r²SCAN run on copper at the Σ13 (31-40)[0001] symmetric tilt boundary of hexagonal close-packed Ru, solute on the Ru site 3.2 Å away from the interface plane, boundary area of 0.83 nm² per solute atom (remark: this method missed its lab check) finished: energy of the segregated solute minus that of the solute on a substitutional site in bulk Ru = -0.23 eV